Calculated properties

crystal; case; theory; remark; result
CH₃O on Cp-precovered Ru(0001) (1.9 Cp/nm²); lateral cell area: 1.59 nm²; optB88-vdW//rev-vdW-DF2; "the same calculation in rev-vdW-DF2 missed its lab check on clean surfaces; the clean surface's cell may differ in width"; change in adsorption energy relative to the clean surface (positive = weaker binding) 0.11 eV
diamond (carbon); B–C defect pair (B_C–Cᵢ), global-minimum configuration found for each charge state; r²SCAN; -; "charge-state +1 relaxation volume, Fermi level pinned to the valence band edge 11.2 Å³; relaxation volume at charge +1, Fermi level at the bottom of the conduction band 12.0 Å³; min. slope of formation energy vs. (001) biaxial tensile strain across orientational variants of the defect, q = +1, EF = VBM -680 meV/%; largest (most positive) strain derivative of the formation energy among defect orientations, (001) biaxial tension, charge state +1, Fermi level at the valence band maximum -328 meV/%; strain sensitivity of the defect formation energy under [110] uniaxial tensile stress, signed minimum over orientations (q = +1, Fermi level at VBM) -336 meV/%; upper limit over orientations of the formation energy vs. tensile strain slope, uniaxial stress along [110], charge +1, Fermi energy at the valence band edge -111 meV/%"
a-InGaZnO₄ (6.9 OH/nm²); "surface Ga atom (bonded to 3 O, and to N of the adsorbate; 1.1 Å below the adsorbate-free surface's top heavy atom) beside the adsorbed product of the step O-Zr(C5H5)(NMe2)2* + H2O → O-Zr(C5H5)(NMe2)(OH)* + HNMe2 (earlier: ZrCp(NMe2)3 binds at O-H and loses NMe2 as HNMe2), surface concentration Γ = 0.86 nm⁻²"; r2SCAN ΔSCF on r2SCAN+rVV10 geometries; "its lab check passed, but had no case like this; one small patch, and a learned potential made the glass; the surface is metastable, as it has a lower form; its calibration, in a metal, may not carry over; the product may have lower forms"; binding energy Eb of the gallium 2p3/2 level with respect to the vacuum level of the surface without adsorbates (calibrated to one measured line) 1121.93 eV
gaseous SiHFBr; name: bromofluorosilyl radical; binary-encounter-Bethe (BEB) theory on G0W0 levels//ωB97X-D3(BJ); not checked against measurements; "total ionization cross section at an incident electron energy of 10 eV 0.0659 Å²; total ionization cross section at an incident electron energy of 12 eV 0.352 Å²; total ionization cross section at an incident electron energy of 15 eV 1.46 Å²; total ionization cross section at an incident electron energy of 20 eV 3.40 Å²; total ionization cross section at an incident electron energy of 30 eV 6.09 Å²; total ionization cross section at an incident electron energy of 50 eV 8.12 Å²"
gas-phase reaction HfBr(OMe)3 → Hf(OMe)3 + Br; -; PBE0-D3(BJ); not checked against measurements; reaction entropy change at 298 K, 1 bar 152 J/(mol K)
(101)-oriented α-cristobalite SiO₂ with a single-silanol surface concentration of 4.9 × 10¹⁴ cm⁻²; "Y atom (in C12H14O3Y; bonded to 9 C, and to 2 O of the surface) of the adsorbed product of the step O-Y(MeCp)2* + O3 → O-Y(MeCp)(MeCpO3)* (earlier: Y(MeCp)3 binds at O-H and loses MeCp as MeCpH), surface concentration Γ = 0.61 nm⁻²"; r2SCAN ΔSCF on r2SCAN+rVV10 geometries; "its lab check passed, but had no case like this; its calibration, in a metal, may not carry over; the product may have lower forms; less sure for a transition metal in a compound"; binding energy Eb of the yttrium 3d5/2 level with respect to the vacuum level of the surface without adsorbates (calibrated to one measured line) 162.30 eV
sphalerite-type cadmium(II) telluride; Al interstitial; HSE; -; Al–Te nearest-neighbour bond length for charge +3 2.64 Å
free-standing HfO₂ slab (parent phase: antipolar orthorhombic Pbca, orientation: (201), cation layers: 8); indices for (a, b, c) = (10.0, 5.2, 5.0) Å, 3 H₂O(ads) per 74 Å² on each side; one-shot HSE06 on r2SCAN+rVV10 orbitals and geometries; "this method missed its lab check; sensitive to the arrangement of H; the k-mesh can miss a band edge"; "ionisation potential from the bulk valence band maximum at the higher-vacuum-level face 8.14 eV; IE from the bulk valence band edge (lower-E_vac face) 7.77 eV"